SiO2 on Si(001), Si atom (bonded to 1 H at 1.51 Å and 3 Si at 2.32 to 2.35 Å; bonded to the added H; 2.2 Å into the Si from the interface) at In on Si's site with added H (charge 0; 3.2 Å into the Si from the interface) in a stack | r²SCAN ΔSCF on HSE06 geometries (remark: atoms' shifts narrowly missed their lab check; one small model of the interface; the frozen core made Si's shifts 12% too large in test molecules) | Si 2p binding energy minus its mean over interior atoms of the silicon without the defect: 0.17 eV
nitrided 4H-SiC(11-20)/SiO2 stack, Si atom (bonded to 1 H at 1.74 Å and 4 C at 1.89 to 1.97 Å; bonded to the added H; 3.7 Å into the 4H-SiC from the interface) at interstitial H (charge -1; 3.7 Å into the 4H-SiC from the interface) in a stack | r²SCAN ΔSCF on HSE06 geometries (remark: atoms' shifts narrowly missed their lab check; one small model of the interface; the frozen core made Si's shifts 12% too large in test molecules) | Si 2p core-level shift relative to the same atom in the defect-free structure: -0.63 eV
4H-SiC, C-C pair (C_Si–C_Si), 4H polytype, charge +2, on the Si site with 4 C at 1.88 to 1.89 Å, atom: Si with 4 C at 1.86 to 1.96 Å, 2.9 Å from the defect | PBEsol ΔSCF on r²SCAN geometries (remark: such values missed their lab check; the frozen core may make Si's shifts 10 to 20% too large) | silicon 2p core-electron binding energy minus its value at the same site in the defect-free lattice: 0.84 eV | Si 2p XPS chemical shift vs. the mean of all silicon sites in the defect-free crystal: 0.82 eV
SiO2 on Si0.75Ge0.25(001) strained to Si, Si atom (bonded to 2 Si at 2.31 to 2.34 Å and 1 Ge at 2.44 Å; 0.0 Å from the defect's centre; 0.7 Å into the Si0.75Ge0.25 from the interface) at a Si dangling bond (backed by two Si and one Ge, a centre of the Pb family) (charge -1; 0.7 Å into the Si0.75Ge0.25 from the interface) in a stack | HSE06 ΔSCF (remark: atoms' shifts narrowly missed their lab check; one small model of the interface; the alloy is an ordered stand-in; the frozen core made Si's shifts 12% too large in test molecules) | Si 2p core-level shift relative to the same atom in the defect-free structure: -1.48 eV